Simulation summary

ZrPdSi [No. 62], +1.5% biaxial strain parallel to (001)
functional: HISS
calculated energy gap: 0.00 eV

Mo$_{2}$S$_{2}$SeTe [No. 156]
functional: HSE03
calculated energy gap: 0.77 eV

Rb2CaMgSb2 [P-4m2], on the lattice of Rb2CaMgBi2
functional: DD-RSH-CAM
calculated energy gap: 1.75 eV

KCuH$_{3}$ [No. 139]
functional: MS1
calculated energy gap: 0.80 eV

Zr$_{3}$NbFe$_{2}$ [No. 123]
functional: LDA
calculated energy gap: 0.00 eV

MnFe$_{2}$MgN [No. 123]
functional: HSE06
calculated energy gap: 0.00 eV

TaMo$_{3}$Se$_{6}$Te$_{2}$ [No. 8], uniaxially strained by +2% along [100], zero transverse strain
functional: HSE06+D3(BJ)
calculated energy gap: 0.00 eV

Ca$_{2}$PbCl$_{6}$ [No. 162], -0.75% biaxial strain parallel to (0001)
functional: SOGGA11-X
calculated energy gap: 6.70 eV

Tl$_{4}$CdHgSi$_{2}$Se$_{8}$ [No. 111]
functional: r²SCAN
calculated energy gap: 1.19 eV

Pb$_{2}$CdI$_{6}$ [No. 162]
functional: RS-DDH
calculated energy gap: 3.29 eV

HgZnSe$_{2}$ [No. 8]
functional: vdW-DF-cx
calculated energy gap: 0.00 eV

Pb$_{3}$Si$_{3}$C$_{8}$ [No. 160]
functional: r²SCAN
calculated energy gap: 0.00 eV